First-principles data

model 3 of the SiO2/Si(001) interface, Si dangling bond (backed by three Si, a centre of the Pb family) near the interface, 0.9 Å from interface 1 on the Si side
functional: r²SCAN
remark: one site in one model; one charge is only metastable; the same calculation in HSE06 failed its lab check
defect level (+1/0) above EV of silicon: -0.15 eV

interstitial hydrogen near the interfaces of a HfO2/SiO2 bilayer dielectric on Si(001), interface 1: SiO2/top Si(001) face, depth into amorphous SiO2: 0.2 Å, bonded neighbors: 2 Si (charge +1), 1 Si (charge -1)
functional: HSE
remark: one site in one model; its depth differs with its charge; this method missed its lab check
defect level (+1/-1) above EV of silicon: 0.73 eV
depth of the (+1/-1) transition level below the Si conduction band edge: 0.40 eV
ε(+1/-1) − E_VBM, a-SiO2: 4.67 eV
thermodynamic transition level (+1/-1), energy below the conduction band minimum of amorphous SiO2: 2.80 eV
ε(+1/-1) − E_VBM, a-HfO2: 3.92 eV
thermodynamic transition level (+1/-1), energy below the conduction band minimum of amorphous HfO2: 1.63 eV